First-principles data

When HfAg in Pmma, no. 51 is calculated with r2SCAN, the cell volume per atom is 19.2 Å^3/atom.

When RbKAu2SeS in Amm2, no. 38 (+1% biaxial strain in the (001) plane) is calculated with PBEsol, the cell volume per atom is 29.9 Å^3/atom.

When Ag2HgGeSe2Te2 in Fmm2 is calculated with r2SCAN+D3(BJ)-ATM, the cell volume per atom is 29.0 Å^3/atom.

We ran Stillinger-Weber (force field) on Cd6S5Se in P31m and found that its cell volume per atom is 25.3 Å^3/atom.

We ran r2SCAN+rVV10+SOC on LaGa3Al in I4mm, no. 107 and found that its cell volume per atom is 20.5 Å^3/atom.

When WRu2Cu in Pmmm, no. 47 is calculated with AM05, the cell volume per atom is 13.5 Å^3/atom.

We ran HISS on Cu2AlBS4 in I-4, no. 82 (+0.8% biaxial strain in the (001) plane) and found that its cell volume per atom is 16.4 Å^3/atom.

We ran HISS on TaNi5 in P-62m, no. 189 and found that its cell volume per atom is 11.3 Å^3/atom.